Relaxed structures from a DFT study of the reaction O-H* + SbBr3 → O-SbBr2* + HBr (first ligand exchange) on α-cristobalite SiO2(101) with 4.9 single silanols per nm²

They can include metastable forms and reference structures, such as a clean host or a free molecule. Learned potentials proposed many of the starting structures, and made any amorphous part.

A slab (Br2H15O64SbSi32), relaxed in r2SCAN+rVV10 with the first 40 atoms held:
114
Lattice="12.8567 0 0 -2.0524 12.6918 0 0 0 25" pbc="T T F"
H 7.08 2.814 6
H 3.353 5.987 6
H -0.375 9.16 6
H 8.755 12.333 6
H 1.73 0.184 6.474
H 10.859 3.357 6.474
H 7.132 6.53 6.474
H 3.405 9.703 6.474
O 5.86 1.102 7.332
O 2.133 4.275 7.332
O 11.262 7.448 7.332
O 7.535 10.621 7.332
Si 6.589 2.542 7.355
Si 2.862 5.715 7.355
Si -0.866 8.888 7.355
Si 8.264 12.061 7.355
Si 2.254 0.295 7.843
O 9.267 0.518 7.774
Si 11.383 3.467 7.843
O 5.539 3.691 7.774
Si 7.656 6.64 7.843
O 1.812 6.864 7.774
Si 3.929 9.813 7.843
O 10.941 10.037 7.774
O 0 2.816 7.898
O 9.129 5.989 7.898
O 5.402 9.162 7.898
O 1.675 12.335 7.898
Si 5.232 0.017 8.345
O 2.383 1.84 8.29
Si 1.505 3.19 8.345
O 11.512 5.013 8.29
Si 10.634 6.363 8.345
O 7.785 8.186 8.29
Si 6.907 9.536 8.345
O 4.058 11.358 8.29
O 7.806 2.577 8.414
O 4.078 5.75 8.414
O 0.351 8.923 8.414
O 9.481 12.096 8.414
Si 9.11 1.723 8.847
Si 5.379 4.892 8.85
Si 10.776 11.237 8.85
O 10.409 2.68 8.862
O 6.679 5.849 8.862
Si 1.65 8.064 8.854
O 2.951 9.022 8.864
O -0.773 12.188 8.866
O 5.23 0.626 9.842
O 1.535 3.831 9.824
O 10.671 7.019 9.816
O 6.914 10.167 9.83
O 8.95 1.157 10.349
O 5.202 4.296 10.34
O 10.538 10.662 10.34
O 1.459 7.486 10.351
O 0.128 2.138 11.249
O 9.193 5.368 11.21
Si 4.597 0.425 11.312
Si 0.877 3.574 11.269
Si 9.993 6.774 11.252
O 5.443 8.568 11.305
Si 6.262 9.962 11.29
O 1.739 11.713 11.357
O 3.605 1.655 11.646
O -0.165 4.763 11.601
O 8.98 7.982 11.588
O 5.283 11.203 11.619
Si 9.447 1.404 11.871
Si 5.697 4.544 11.863
Si 1.936 7.675 11.888
Si 11.055 10.838 11.861
O -0.339 10.175 12.012
O 10.902 0.764 12.136
O 7.163 3.921 12.12
O 3.408 7.063 12.122
O 9.579 2.973 12.226
O 5.819 6.118 12.182
O 2.033 9.237 12.291
O -1.646 12.396 12.259
O 5.776 0.448 12.417
Si 12.458 1.098 12.382
O 2.032 3.617 12.4
Si 8.704 4.323 12.354
O 11.151 6.769 12.383
Si 4.948 7.464 12.391
O 7.441 9.967 12.398
Si 1.175 10.601 12.384
Si -0.393 5.894 12.74
O 8.37 0.675 12.821
Si 3.376 2.799 12.773
O 4.644 3.798 12.838
O 0.885 6.881 12.832
Si 8.746 9.086 12.752
O 10.026 10.073 12.849
Si 5.082 12.333 12.757
O 8.921 5.017 13.815
O -0.163 1.765 13.851
O 5.125 8.028 13.899
O 1.297 11.266 13.866
H 0.74 1.717 14.194
O 3.042 2.15 14.226
H 9.82 4.958 14.169
O -0.752 5.181 14.161
H 6.029 8.194 14.193
O 8.412 8.34 14.16
O 4.943 11.603 14.198
H -0.362 4.317 14.334
H 8.698 7.424 14.253
H 1.05 10.714 14.61
H 3.747 1.666 14.671
Br 6.284 1.81 15.743
Sb 5.13 12.154 16.039
Br 7.575 12.688 15.992
